First-principles data

We ran r2SCAN+rVV10 on (Mg, Si)-codoped w-GaN with Mg on 16.7% and Si on 16.7% of cation sites ((0001) thin film under -2% biaxial strain, one quasirandom Ga32Mg8Si8N48 supercell) (remark: not checked against measurements) and found that its electromechanical coupling kt² is 1.1 %.